Computed values

Within HSE06 on r2SCAN+rVV10 geometries, zinc-blende-type Al0.75Sc0.25N alloyed with Ti, with cation-site fractions of 18.8% Ti and 6.25% compensating vacancies (unstressed, disorder represented by a single Al24Sc12Ti9N48 quasirandom cell) (remark: this method missed its lab check) is found to have a calculated band gap (counting any defect levels) of 2.46 eV.
Within GGA-PBEsol, Ga-doped monoclinic Hf0.75Zr0.25O2 (P21/c) with Ga on 6.25% of cation sites and charge-compensating vacancies on 1.56% of O sites (unstressed, disorder represented by a single Hf23Zr7Ga2O63 quasirandom cell) (remark: not checked against measurements) is found to have a calculated band gap (counting any defect levels) of 3.71 eV.
Within DFT-LDA, h-BN-like ZnO with 25% Ca substitution on the cation sublattice, layers constrained to be planar (unstressed, disorder represented by a single Zn36Ca12O48 quasirandom cell) (remark: the same calculation in HSE06 missed its lab check) is found to have a calculated band gap (counting any defect levels) of 1.46 eV.
Within HSE06 on r2SCAN+rVV10 geometries, wz-AlN with a cation-site La concentration of 16.7% ((0001) film, -1% biaxial strain, one Al40La8N48 SQS, lowest-barrier unconstrained switching path found, 48 f.u.) is found to have a calculated band gap (at the transition state) of 3.49 eV.
Within HSE06 on r2SCAN+rVV10 geometries, o-HfO2 (Pca2₁, polar) ((011) thin film, +2% biaxial misfit strain, collective polarization reversal with O²⁻ moving across the cation layers, via space group Pbcm) is found to have a calculated band gap (at the transition state) of 5.93 eV.
Within HSE06 on r2SCAN+rVV10 geometries, wz-ZnO with a cation-site Mg concentration of 33.3% ((0001) film, equibiaxial strain 0%, one SQS realization, cell contents Zn32Mg16O48) (remark: this method missed its lab check) is found to have a calculated band gap (counting any defect levels) of 3.34 eV.
Within r2SCAN+rVV10, monoclinic P21/c Hf0.5Zr0.5O2 doped with 6.25% Ce on the cation sites (unstressed, disorder represented by a single Hf15Zr15Ce2O64 quasirandom cell) (remark: not checked against measurements) is found to have a calculated band gap (counting any defect levels) of 2.47 eV.
polar orthorhombic (Pca21) HfO2 with Mg on 3.12% of the cation sites and compensating vacancies on 1.56% of the O sites (film orientation (001), biaxial strain +1%, one Hf31MgO63 SQS, switching path: uniform, via tetragonal) was studied in HSE06 on r2SCAN+rVV10 geometries (remark: the tetragonal structure is distorted), where its calculated band gap (at the transition state) equals 5.87 eV.
monolayer PtS2 on monolayer HfS2 (parallel, AbC AbC stacking) (stacking notation starts at the bottom, capitals mark anions, common in-plane lattice imposed on the layers) was studied in r2SCAN+rVV10 (remark: not checked against measurements), where its calculated band gap equals 1.19 eV.
(Y, F)-codoped Pbcn Hf0.5Zr0.5O2 with 6.25% of the cations replaced by Y and 3.12% of the anions by F (unstressed, disorder represented by a single Hf15Zr15Y2O62F2 quasirandom cell) was studied in GGA-PBEsol (remark: not checked against measurements), where its calculated band gap (counting any defect levels) equals 4.53 eV.
wurtzite-type Al0.67Sc0.33N with magnesium substituted on 4.17% and silicon on 4.17% of the cation sites (unstressed, disorder represented by a single Al28Sc16Si2Mg2N48 quasirandom cell) was studied in HSE06 hybrid DFT (remark: this method missed its lab check), where its calculated band gap (counting any defect levels) equals 4.39 eV.
a cell of 16 MgO formula units in the NaCl structure with 2 Ba substituting for Mg (one quasi-random cell, stress-free, space group Fmm2) was studied in HSE06 on r2SCAN+rVV10 geometries (remark: not checked against measurements; the rock-salt cell is partly reconstructed), where its calculated band gap equals 4.68 eV.
Ruddlesden-Popper Sr3Ti2O7 with 1 Sr replaced by Ca per 2 formula units (P1, zero stress) was studied in HSE06 on r2SCAN+rVV10 geometries (remark: not checked against measurements), where its calculated band gap equals 3.51 eV.
ZrO2:Gd,Nb (6.25 and 6.25 cat%, respectively) in the monoclinic P21/c phase (unstressed, disorder represented by a single Zr28Gd2Nb2O64 quasirandom cell) was studied in HSE06 hybrid DFT (remark: not checked against measurements; 4f levels left out), where its calculated band gap (counting any defect levels) equals 4.65 eV.
Within HSE06 on r2SCAN+rVV10 geometries, polar orthorhombic (Pca21) Hf0.5Zr0.5O2 with Y on 6.25% of the cation sites and compensating vacancies on 1.56% of the O sites (film orientation (111), biaxial strain +3%, one Hf15Zr15Y2O63 SQS, switching path: uniform, via tetragonal) (remark: the tetragonal structure is distorted) is found to have a calculated band gap (at the transition state) of 5.16 eV.
Sr-doped monoclinic Hf0.5Zr0.5O2 (P21/c) with Sr on 3.12% of cation sites and charge-compensating vacancies on 1.56% of O sites (epitaxially strained to the (001) plane of the polar phase at 0% biaxial strain, in its own lowest-energy orientation, single Zr16Hf15SrO63 SQS) was studied in HSE06 on r2SCAN+rVV10 geometries (remark: not checked against measurements), where its calculated band gap (counting any defect levels) equals 5.37 eV.
TaBr5 (space group Pnma, #62) was studied in rev-vdW-DF2 (remark: on a k-mesh that can miss the band edges), where its calculated band gap equals 1.87 eV.
Within DFT-LDA, tetragonal (P42/nmc) ZrO2 with Gd on 6.25% of the cation sites and Ta on 6.25% of the cation sites (stress-free, one quasi-random Zr28Gd2Ta2O64 cell) (remark: not checked against measurements; 4f levels left out) is found to have a calculated band gap (counting any defect levels) of 3.80 eV.
t-Hf0.5Zr0.5O2 (space group P42/nmc) with 12.5% P on the cation sublattice and 3.12% compensating cation vacancies per cation site (unstressed, disorder represented by a single Zr14Hf13P4O64 quasirandom cell) was studied in r2SCAN+rVV10 (remark: not checked against measurements; the tetragonal cell is distorted, and is tetragonal only on average), where its calculated band gap (counting any defect levels) equals 4.45 eV.
Pbcn HfO2 with 12.5% Ta on the cation sublattice and 3.12% of the cation sites left vacant for charge compensation (unstressed, disorder represented by a single Hf27Ta4O64 quasirandom cell) was studied in GGA-PBEsol (remark: not checked against measurements), where its calculated band gap (counting any defect levels) equals 4.08 eV.
Within HSE06 on r2SCAN+rVV10 geometries, HfO2 in the monoclinic P21/c phase with Ce on 6.25% of cation sites, the dopants occupying adjacent cation planes in turn, planes perpendicular to the polar-phase b axis (Hf30Ce2O64 supercell, cell shape and volume relaxed to zero stress) (remark: not checked against measurements) is found to have a calculated band gap (counting any defect levels) of 4.07 eV.
wz-Al0.75Sc0.25N with a cation-site Ga concentration of 16.7% ((0001) film, 0% biaxial strain, Al28Sc12Ga8N48 SQS cell, homogeneous polarization switching via the h-BN-like structure) was studied in HSE06 on r2SCAN+rVV10 geometries, where its calculated band gap (at the transition state) equals 3.02 eV.
Within HSE06 on r2SCAN+rVV10 geometries, wurtzite-type GaN with magnesium substituted on 25% and tantalum on 12.5% of the cation sites (stress-free, single Ga30Mg12Ta6N48 special quasirandom structure, lowest-barrier path found without constraints for polarization reversal in 48 formula units) is found to have a calculated band gap (at the transition state) of 2.88 eV.
Within r2SCAN+rVV10, tetragonal P42/nmc Hf0.5Zr0.5O2 with Lu substituting 6.25% of the cation sites and charge-compensating vacancies on 1.56% of the O sites (epitaxially strained to the (111) plane of the polar phase at +2% biaxial strain, in its own lowest-energy orientation, single Hf15Zr15Lu2O63 SQS) (remark: not checked against measurements; the tetragonal cell is distorted, and is tetragonal only on average) is found to have a calculated band gap (counting any defect levels) of 4.45 eV.